| crystal | system | method | remark | average distance from Lu to its nearest neighbors [Å] | shortest distance from Lu to an atom in its first coordination shell [Å] | d$_{max}$(Lu–NN) [Å] | shift of Lu away from its nominal lattice site [Å] | avg. NN bond length of the replaced host atom (undoped) [Å] | direction-averaged linear strain of the lattice at zero stress [%] |
|---|---|---|---|---|---|---|---|---|---|
| β-Ga2O3 (C2/m) with Lu on 4.17% of the Ga sites (1.6×10²¹ cm⁻³) | periodic array of neutral dopants, site beside 6 O, at the undoped r2SCAN lattice, site symmetry m | r²SCAN | not checked against measurements | 2.151 | 2.078 | 2.227 | 0.11 | 1.998 | 0.532 |